First-principles data

| compound | space group | functional | remark | result |
|---|---|---|---|---|
| Ca3Rh2Pd2As4 | P-3m1 | r2SCAN | - | nearest-neighbour Rh–As distance 2.39 angstrom; nearest-neighbour Pd–As distance 2.40 angstrom; nearest-neighbour Ca–As distance 3.09 angstrom |
| ScMnRh2 | P4/mmm | r2SCAN | metallic, and in good metals electrons carry most of the heat | K/μ 2.13; P-wave velocity V_P 5.57 km s⁻¹; transverse acoustic velocity 2.99 km s⁻¹; Debye velocity 3.34 km s⁻¹; Debye temperature 402 K; glass limit of κ_lat 1.0 W/m-K |
| Li₂RbAsI₆ | R3̄ | r2SCAN+rVV10 shifted to the HSE06 gap | - | n_⊥c (λ = 589 nm) 2.46; RI at 589 nm (along c) 2.34 |
| CrNiK₂Se₄ | Fddd | r2SCAN+rVV10 | - | enthalpy of formation -0.85 eV atom⁻¹ |